First-principles data

HSE06 on r2SCAN+rVV10 geometries predicts that polar orthorhombic (Pca21) ZrO2 with Al on 6.25% of the cation sites, Ce on 3.12% of the cation sites and compensating vacancies on 1.56% of the O sites (stress-free, one quasi-random Zr29Al2CeO63 cell, uniform polarization reversal with the polar and spacer layers swapping roles) has a calculated electronic band gap (at the transition state) of 3.53 eV. HSE06 on r2SCAN+rVV10 geometries predicts that monoclinic (P21/c) HfO2 with Ba on 3.12% of the cation sites and compensating vacancies on 1.56% of the O sites (clamped to the polar phase's (001) plane at +1% biaxial strain, in its own lowest orientation, one quasi-random Hf31BaO63 cell) (remark: not checked against measurements) has a calculated electronic band gap (counting any defect levels) of 5.68 eV. HSE06 on r2SCAN+rVV10 geometries predicts that wurtzite AlN doped with 16.7% Gd on the cation sites (film orientation (0001), biaxial strain -3%, one Al$_{40}$Gd$_{8}$N$_{48}$ SQS, switching path: uniform, via layered hexagonal) (remark: 4f levels left out) has a calculated electronic band gap (at the transition state) of 2.81 eV. HSE06 on r2SCAN+rVV10 geometries predicts that the 180° DW on (100) in o-Hf$_{0.5}$Zr$_{0.5}$O$_{2}$ (Pca21) (with the tetragonal pattern kept and the polar layers shifted by half a cell, cations ordered in planes that alternate along c, at -2% biaxial strain across the polar axis) (remark: not checked against measurements) has a calculated electronic band gap (of a single domain, on the supercell's k-mesh) of 5.64 eV, a calculated electronic band gap (with the walls, on the supercell's k-mesh) of 5.58 eV, a VBM shift relative to a single domain of 0.05 eV and a conduction band edge energy referenced to the single-domain conduction band edge of -0.01 eV. HSE06 on r2SCAN+rVV10 geometries predicts that the polar Pca2₁ phase of Hf$_{0.5}$Zr$_{0.5}$O$_{2}$ with 6.25 cat.% Ti ((111) film, biaxial strain ε = +2%, one Hf$_{15}$Zr$_{15}$Ti$_{2}$O$_{64}$ quasirandom cell, lowest-lying unconstrained +P to −P path found, 32 f.u.) has a calculated electronic band gap (at the transition state) of 4.98 eV. r2SCAN+rVV10 gives Hf$_{0.5}$Zr$_{0.5}$O$_{2}$ in the tetragonal P42/nmc structure with Sc replacing 6.25% of the cations, charge-balanced by vacancies on 1.56% of the O sites (lattice-matched to the polar phase's (001) plane under -1% biaxial strain, own minimum-energy orientation, cation disorder from a single Hf$_{15}$Zr$_{15}$Sc$_{2}$O$_{63}$ SQS) (remark: not checked against measurements) a calculated electronic band gap (counting any defect levels) of 4.49 eV. hybrid DFT (HSE06) gives tetragonal (P42/nmc) HfO$_{2}$ doped with Si on 3.12% of the cation sites, plus uncompensated vacancies on 1.56% of the O sites (fully relaxed, single Hf$_{31}$SiO$_{63}$ SQS) (remark: not checked against measurements; the tetragonal cell is distorted, and is tetragonal only on average) a calculated electronic band gap (counting any defect levels) of 2.59 eV. DFT (PBEsol) gives polar orthorhombic (Pca21) HfO2 with La on 12.5% of the cation sites and Ta on 12.5% of the cation sites (stress-free, one quasi-random Hf24La4Ta4O64 cell) (remark: not checked against measurements; the polar phase is strongly distorted) a calculated electronic band gap (counting any defect levels) of 3.69 eV. HSE06 on r2SCAN+rVV10 geometries predicts that wz-GaN:Mg,Si with 4.17% Mg and 4.17% Si as percentages of all cation sites (fully relaxed, single Ga$_{44}$Mg$_{2}$Si$_{2}$N$_{48}$ SQS) (remark: this method missed its lab check) has a calculated electronic band gap (counting any defect levels) of 3.30 eV. hybrid DFT (HSE06) gives wurtzite AlN doped with 4.17% La on the cation sites (fully relaxed, single Al$_{46}$La$_{2}$N$_{48}$ SQS) (remark: this method missed its lab check) a calculated electronic band gap (counting any defect levels) of 4.79 eV. HSE06 on r2SCAN+rVV10 geometries predicts that the 180° domain wall on (11-20) in wurtzite ZnO (the armchair inversion boundary, at +2% biaxial strain across the polar axis) (remark: not checked against measurements; small changes of the gap are unreliable) has a calculated electronic band gap (of a single domain, on the supercell's k-mesh) of 2.52 eV, a calculated electronic band gap (with the walls, on the supercell's k-mesh) of 2.52 eV, a VBM shift relative to a single domain of 0.02 eV and a conduction band edge energy referenced to the single-domain conduction band edge of 0.02 eV. HSE06 on r2SCAN+rVV10 geometries predicts that the P21/c monoclinic phase of HfO$_{2}$ with Sc dopants at 6.25% of cation sites and charge-neutralizing O vacancies at 1.56% of sites (lattice-matched to the polar phase's (001) plane under -1% biaxial strain, own minimum-energy orientation, cation disorder from a single Hf$_{30}$Sc$_{2}$O$_{63}$ SQS) (remark: not checked against measurements) has a calculated electronic band gap (counting any defect levels) of 5.27 eV. HSE06 on r2SCAN+rVV10 geometries predicts that tetragonal (P42/nmc) ZrO$_{2}$ co-doped with Gd on 12.5% and Si on 6.25% of the cation sites, with compensating vacancies on 3.12% of the O sites (fully relaxed, single Zr$_{26}$Gd$_{4}$Si$_{2}$O$_{62}$ SQS) (remark: not checked against measurements; the tetragonal cell is distorted, and is tetragonal only on average; 4f levels left out) has a calculated electronic band gap (counting any defect levels) of 5.34 eV. HSE06 on r2SCAN+rVV10 geometries predicts that tetragonal (P42/nmc) Hf0.5Zr0.5O2 with Cd on 9.38% of the cation sites and compensating vacancies on 4.69% of the O sites (stress-free, one quasi-random Zr15Hf14Cd3O61 cell) (remark: not checked against measurements; the tetragonal cell is distorted, and is tetragonal only on average) has a calculated electronic band gap (counting any defect levels) of 4.87 eV. hybrid DFT (HSE06) gives tetragonal (P42/nmc) HfO2 with uncompensated vacancies on 1.56% of the O sites (stress-free, Hf32O63 cell) (remark: not checked against measurements) a calculated electronic band gap (counting any defect levels) of 2.62 eV. DFT (LDA) gives O-doped layered hexagonal Al$_{0.83}$Sc$_{0.17}$N, held flat, with O on 12.5% of anion sites and 4.17% of cation sites vacant for compensation (fully relaxed, single Al$_{38}$Sc$_{8}$N$_{42}$O$_{6}$ SQS) (remark: the same calculation in HSE06 missed its lab check) a calculated electronic band gap (counting any defect levels) of 2.44 eV. HSE06 on r2SCAN+rVV10 geometries predicts that polar orthorhombic HfO$_{2}$ (space group Pca2₁) (film orientation (001), biaxial strain -1%, switching mode uniform, path with polar and spacer layers exchanged) has a calculated electronic band gap (at the transition state) of 6.43 eV. HSE06 on r2SCAN+rVV10 geometries gives the P21/c monoclinic phase of Hf$_{0.5}$Zr$_{0.5}$O$_{2}$ with Ba dopants at 6.25% of cation sites and charge-neutralizing O vacancies at 3.12% of sites (lattice-matched to the polar phase's (001) plane under +2% biaxial strain, own minimum-energy orientation, cation disorder from a single Hf$_{15}$Zr$_{15}$Ba$_{2}$O$_{62}$ SQS) (remark: not checked against measurements) a calculated electronic band gap (counting any defect levels) of 5.37 eV. DFT (PBEsol) predicts that a (111) superlattice of perovskite SrTiO3 and LaScO3 (3 and 1 cation planes in turn, stress-free, space group P1) (remark: not checked against measurements) has a calculated electronic band gap of 2.61 eV. HSE06 on r2SCAN+rVV10 geometries gives a bilayer of GaSe-type In2SSe (Se-In-In-S from the bottom) on InSe in AbbA BaaB stacking (atomic planes listed from the bottom, A/B/C for anions, layers strained to share one in-plane unit cell) (remark: not checked against measurements) a calculated electronic band gap of 1.96 eV. HSE06 on r2SCAN+rVV10 geometries predicts that polar orthorhombic (Pca21) Hf0.5Zr0.5O2 with Ga on 12.5% of the cation sites and compensating vacancies on 3.12% of the O sites ((001) film at -2% biaxial strain, one quasi-random Hf14Zr14Ga4O62 cell) (remark: not checked against measurements) has a calculated electronic band gap (counting any defect levels) of 5.39 eV. HSE06 on r2SCAN+rVV10 geometries gives a stack of α-In2Se3 (fourfold side down), α-In2Se3 (fourfold side down) and α-In2Se3 (fourfold side up) (bottom to top) in AbBcA BaAcB AcBbA stacking (sites lettered from the bottom, anions in capitals) (remark: not checked against measurements) a calculated electronic band gap of 0.16 eV. DFT (LDA) gives rock salt GaN with Zn on 33.3% of the cation sites and Nb on 16.7% of the cation sites (stress-free, one quasi-random Ga24Zn16Nb8N48 cell) (remark: the same calculation in HSE06 missed its lab check) a calculated electronic band gap (counting any defect levels) of 1.00 eV. DFT (PBEsol) gives the P21/c monoclinic phase of ZrO$_{2}$ with La dopants at 12.5% of cation sites and charge-neutralizing O vacancies at 3.12% of sites (fully relaxed, single Zr$_{28}$La$_{4}$O$_{62}$ SQS) (remark: not checked against measurements) a calculated electronic band gap (counting any defect levels) of 3.56 eV.